α-cristobalite SiO2(101) with 4.9 single silanols per nm², Nb atom (bonded to 5 Cl, and to O of the surface) of intact adsorbed NbCl5, coverage 0.61 per nm²
functional: HSE06 ΔSCF on r2SCAN+rVV10 geometries
remark: not checked against measurements; less sure for a transition metal in a compound
Nb 3d5/2 BE shift from Nb with 5 bonded Cl neighbors in NbCl5 vapor: -0.73 eV

gaseous niobium pentafluoride (NbF5), Nb atom (bonded to 5 F), isolated molecular species
functional: r2SCAN ΔSCF on r2SCAN+rVV10 geometries
remark: its lab check passed, but lacked some of these elements; less sure for a transition metal in a compound
Nb 3d5/2 BE shift from Nb with 5 bonded Cl neighbors in NbCl5 vapor: 2.40 eV
Nb 3d5/2 CLS in the initial-state approximation, relative to Nb bonded to 5 Cl in an isolated NbCl5 molecule: 0.72 eV
final-state contribution to the Nb 3d5/2 core-level shift relative to Nb bonded to 5 Cl in gas-phase NbCl5: 1.68 eV